Simulation summary

r2SCAN + T-matrix and Boltzmann transport run on rhombohedral ZnInGaO4 (R3m, rhombohedral), W_{Ga} center, ordered cell, q = +3, no phonon-electron scattering, isotropic average (remark: this method missed its lab check on dopants that give free carriers; the defect's scattering is probably a little low; the real, disordered material conducts heat much less well) finished: threshold defect concentration (lowering the lattice thermal conductivity at 300 K by 10%) = 2.1e+19 cm⁻³, threshold defect concentration (lowering the lattice thermal conductivity at 300 K by 50%) = 3.8e+20 cm⁻³